DFT results

Within HSE06 hybrid DFT, W on Si's site in 4H-SiC (P63mc) (4H polytype, charge -1, spin 3/2, on the hexagonal site of Si, about C3v symmetry, nucleus: W with 4 C at 2.03 to 2.09 Å, part of the defect and with the most spin) (remark: transition-metal guests' couplings missed their lab check; the orbital term is left out, and may be large; the isotropic part lacks core polarization; in a test radical the isotropic part was over 25% off the all-electron value) is found to have a ¹⁸³W anisotropic HFCC (A∥ − A_iso)/2 of 12.9 MHz.

Vac(Zn)–W(In) in InGaZnO4 (P2/m) (Ga and Zn ordered in rows, charge +2, spin 1/2, on the In site with 6 O at a mean 2.19 Å, about C1 symmetry, nucleus: W with 7 O at 1.80 to 2.38 Å, part of the defect, 4.26 Å from the atom with the most spin) was studied in HSE06 hybrid DFT (remark: transition-metal guests' couplings missed their lab check; not fully relaxed; the isotropic part lacks core polarization; in a test radical the isotropic part was over 25% off the all-electron value), where its ¹⁸³W anisotropic HFCC (A∥ − A_iso)/2 equals -0.05 MHz.